DFT results

PbTa2O6 (Amm2) was studied in DFT-HSE06, where its calculated bandgap equals 3.56 eV.
Within DFT-r2SCAN, fluorite-type SrCl2 (Fm-3m) is found to have a self-trapping energy E_ST of a hole of 0.92 eV, a depth of the hole polaron level of 2.96 eV and an activation energy for hole hopping of 0.13 eV.